Simulation summary

| Crystal | System | Functional | Mean 2D Young's modulus [N/m] |
|---|---|---|---|
| GaTe | 2D form | DFT (PBEsol) | 58.74 |